Computed values

1. Bi2HfS5 (Pnma), non-spin-polarized: r²SCAN+rVV10 enthalpy of formation -0.9 eV atom⁻¹
2. Ni5Ga2P (Pbam): derived from r²SCAN and from the RPA on formation and cohesion (on r²SCAN's orbitals) absolute difference between the RPA and DFT formation energies 0.02 eV atom⁻¹
3. Ba3Zn3Bi4 (P63/mmc), no spin: r2SCAN enthalpy of formation -0.6 eV atom⁻¹
4. Mo3Co4Si5 (Pmm2): r2SCAN calculated density 7.70 g cm⁻³, formation energy ΔEcp relative to the most competing phases 199 meV/atom, cohesive energy (E_coh) 5.17 eV atom⁻¹, electronic density of states at the Fermi level N(EF) 0.45 per eV per atom
5. Pd4B5 (P2/m): the learned potential PET-MAD, at its own relaxed structure and not DFT's MLIP-relaxed volume 11.05 Å^3/atom, E_f (MLIP energies, MLIP-relaxed geometries) -0.032 eV atom⁻¹, energy relative to competing phases from a machine-learning potential at its own optimized geometries 153 meV/atom
6. Os2Si (C2/m): r2SCAN calculated density 16.99 g cm⁻³, formation energy ΔEcp relative to the most competing phases 61 meV/atom, cohesive energy (E_coh) 7.16 eV atom⁻¹, electronic density of states at the Fermi level N(EF) 0.43 per eV per atom
7. Pb2TiO6 (P42/mnm), wavelength: 450, thickness: 1000, diameter: 30, bias: 2, gap: HSE06, bands: semilocal: a photodiode's simulation (drift-diffusion, with HSE06's gap and AMSET on r²SCAN+U's bands) bandwidth (BW) as a photodiode 3.12 GHz, quantum efficiency under 450 nm illumination 3 %, bandwidth-efficiency product 0.10 GHz, saturation current density J_sat 1880.8 A/cm²
8. Mn3SiO8 (P2/m): r²SCAN+U bulk modulus B 265 GPa
9. LaCu2O4 (C2/c): r²SCAN+U bulk modulus B 156 GPa
10. TlCu3Ti2Se5 (Cmcm): r2SCAN bulk modulus B 62 GPa
11. Ta3Te5 (C2/m): r²SCAN+rVV10 enthalpy of formation -0.4 eV atom⁻¹
12. Ni3AlSi2 (P6/mmm), (21-31) surface, non-spin-polarized: r2SCAN surface energy 2.0 J m-2
13. Tl8BaCaTe6 (I4/m): HSE06 computed energy band gap 0.7 eV
14. BeAl2TiO6 (Pnma): r²SCAN+U calculated density 3.91 g cm⁻³
15. Nd2ZrVO6 (P21/c), (101) surface: r2SCAN surface energy 1.6 J m-2
16. AlVO3 (R-3): r²SCAN+DMFT on the frontier bands at 600 K single-axis instantaneous local moment (frontier-band DMFT) 1.99 μB